DFT results

Compound  Symmetry  Method  Volume [Å³/atom]
WTeO6  No. 14  GGA-PBE  12.9